DFT results

hafnium zirconium tin sulfide (Hf$_{2}$ZrSnS$_{8}$) (space group #10) | vdW-DF-cx (remark: doubtful: it includes the strain energy of another functional's geometry) | heat of formation: -1.38 eV per atom
potassium sulfide (space group #194) | GW (G₀W₀@LDA) | calculated lowest direct bandgap: 3.995 eV
MgZnTi2O6 (space group R3), -0.5% biaxial strain in the (0001) plane | WC (remark: doubtful) | average electron effective mass: 3.23 mₑ
NbAg (space group Cmmm) | PBE+rVV10L | cell volume per atom: 17.5 Å³ per atom